C₂₄H₂₂N₄O₈S₂ (P1̄, no. 2) was studied in r²SCAN+rVV10, where its mean electron effective mass equals 31.00 m_e. Within r2SCAN meta-GGA, InGaIrO₆ (P3̄1c, no. 163) is found to have a mean electron effective mass of 2.60 m_e. C₁₅H₉NO₃ (P2₁, no. 4) was studied in r²SCAN+rVV10, where its mean electron effective mass equals 2.20 m_e. SbBO3 (C2/c) was studied in r²SCAN+rVV10, where its mean electron effective mass equals 2.00 m_e.